r²SCAN run on Sr5Al3F19 (I4/m) finished: mean Bader basin volume (Sr) = 16.6 Å³, mean Bader basin volume (Al) = 3.0 Å³, mean Bader basin volume (F) = 13.7 Å³
r²SCAN run on Y6MnGa2 (P-62m) finished: mean Bader basin volume (Y) = 21.0 Å³, mean Bader basin volume (Mn) = 39.3 Å³, mean Bader basin volume (Ga) = 38.5 Å³